{"compound": "NdP5O14", "space_group": "P21/c, No. 14", "method": "DFT-r2SCAN", "C46 [GPa]": -0.5}
{"compound": "Cs2LiPS4", "space_group": "P-1", "method": "r2SCAN+rVV10", "conduction-band effective mass at 12° to the b direction [m_0]": 0.65, "electron effective mass me* at 9° from c [m_0]": 1.6, "CB effective mass me* at 8° from the a* direction [m_0]": 5.2}
{"compound": "ZrPdCuZn", "space_group": "F-43m, No. 216", "method": "DFT-r2SCAN", "ε1 at 633 nm": 0.28, "imaginary dielectric function ε2(633 nm)": 8.3}
{"compound": "BaLaCuO2(BO3)", "space_group": "P4bm", "method": "r2SCAN shifted to the HSE06 gap", "refractive index n (λ → ∞)": 2.04, "ε_inf": 4.15, "real refractive index (589 nm)": 2.13, "Δn(λ → ∞)": 0.254, "birefringence at 589 nm": 0.353, "constringence": 13}
{"compound": "Y2Ir9B6", "space_group": "P6/mmm", "method": "DFT-r2SCAN", "CIE L*": 70, "a* (CIELAB colour)": 1, "color parameter b*": -3, "C*ab": 3}
{"compound": "Co2HAsO6", "space_group": "P1, No. 1", "method": "r2SCAN+U shifted to the HSE06 gap", "589 nm refractive index along an indicatrix axis inclined at 54° to b": 2.32, "index of refraction at 589 nm along a principal axis tilted 45° from a": 2.37, "principal refractive index at 589 nm (axis inclined 36° to c)": 2.66}
{"compound": "CaMg4Ge2", "space_group": "P42/mnm", "method": "DFT-r2SCAN", "interband contribution to ε2 at 0.5 eV": 37, "interband contribution to ε2 at 0.75 eV": 21, "interband contribution to ε2 at 1 eV": 19, "interband contribution to ε2 at 1.25 eV": 23, "interband contribution to ε2 at 1.5 eV": 22, "interband contribution to ε2 at 2 eV": 27}
{"compound": "BaRh5P2", "space_group": "Immm, No. 71", "method": "DFT-r2SCAN", "average volume per atom [Å^3/atom]": 16.4}
{"compound": "La2MnZn3Ge4", "space_group": "P-4m2, No. 115", "method": "DFT-r2SCAN", "density of states at the Fermi level [per eV per atom]": 0.38}
{"compound": "NH4NiMoSe4", "space_group": "P1, No. 1", "method": "DFT-HSE06", "computed bandgap energy [eV]": 1.35}
{"compound": "Zn3In2O6", "space_group": "R3m, No. 160", "method": "DFT-r2SCAN", "conduction-band effective mass [m_0]": 0.21}
{"compound": "La5Te7", "space_group": "C2/m, No. 12", "method": "r2SCAN+rVV10", "average volume per atom [Å^3/atom]": 36.5}